## ScMn6Ga2Sn4 (P6/mmm)
DFT (r2SCAN) results
density: 6.99 g/cm³
energy above competing phases: 7 meV/atom
cohesive energy: 3.44 eV/atom
states at Fermi level: 0.45 per eV per atom

## NaErCl4 (P2/c)
DFT (PBE) results
density: 3.24 g/cm³
energy above competing phases: 1 meV/atom